1. 4H-SiC (space group P6$_3$mc, no. 186), C self-interstitial complexed with antisite C on the Si sublattice (C$_\text{i}$–C$_\text{Si}$), 4H polytype, charge +1, Cs symmetry, local vibrational mode: the 4th highest of 7: DFT-r2SCAN (remark: may lie within the host's longitudinal optical band) share of the mode's kinetic energy (on a C 1.48 Å from the defect's C, the higher in share of 2 such) 0.26, share of the mode's kinetic energy (on a C 1.48 Å from the defect's C, the lower in share of 2 such) 0.21, share of the mode's kinetic energy (on one of the defect's two C) 0.15, share of the mode's kinetic energy (on the other of the defect's two C) 0.14, share of the mode's kinetic energy (on a C 1.52 Å from the defect's C, the higher in share of 2 such) 0.07, share of the mode's kinetic energy (on a C 1.52 Å from the defect's C, the lower in share of 2 such) 0.07